wurtzite AlN in P63mc, B on Al's site next to B on Al's site, charge +1, spin 1/2, about C1 symmetry, nucleus: Al with 4 N at 1.85 to 1.96 Å, 1.96 Å from the atom with the most spin / hybrid DFT (HSE06) (remark: the isotropic part lacks core polarization) / ²⁷Al principal hyperfine constant Aii (smallest in magnitude): -21.9 MHz / intermediate-magnitude principal value of the ²⁷Al hyperfine tensor: -24.5 MHz / aluminum-27 A-tensor principal value with the largest magnitude: -25.3 MHz
alpha-alumina, (C_Al + C_O) complex, charge 0, spin 1/2, about C1 symmetry, nucleus: Al with 5 O at 1.84 to 2.00 Å and 1 C at 2.06 Å, 2.06 Å from the atom with the most spin / hybrid DFT (HSE06) (remark: the isotropic part lacks core polarization) / ²⁷Al principal hyperfine constant Aii (smallest in magnitude): 49.1 MHz / intermediate-magnitude principal value of the ²⁷Al hyperfine tensor: 49.3 MHz / aluminum-27 A-tensor principal value with the largest magnitude: 75.6 MHz